{"compound": "cubic Sr4Po3S", "space_group": "Pm-3m", "method": "DFT (r2SCAN)", "remark": "doubtful: the cell and its end members may not have kept one structure", "SrPo–SrS mixing energy (Fm-3m endmembers as reference) [meV/atom]": 101.9}